Simulation summary

Calculations on the gas-phase dissociation SeMe(SiH3)⁻ (in loosely held pieces) → SeMe⁻ + SiH3 with ωB97M-V//ωB97X-D3(BJ) (remark: not checked against measurements) yield a dissociation energy D_0 of 1.49 eV.

With ωB97M-V//ωB97X-D3(BJ), we obtain for formation of the O⁺ fragment ion from gaseous AsOF2⁺ by neutral loss of AsF2 (remark: not checked against measurements) a dissociation energy D_0 of 6.07 eV.

Calculations on the gas-phase dissociation Ru(allyl)2⁻ → Ru(allyl)⁻ + allyl with ωB97M-V//ωB97X-D3(BJ) (remark: not checked against measurements; a ground state's spin is unsure; spin-contaminated; lacks the spin-orbit correction) yield a dissociation energy D_0 of 3.89 eV.

With ωB97M-V//ωB97X-D3(BJ), we obtain for the gas-phase dissociation iPr⁺ → C3H6 + H⁺ (parent molecule: isopropyl radical) (remark: not checked against measurements) a dissociation energy D_0 of 7.75 eV.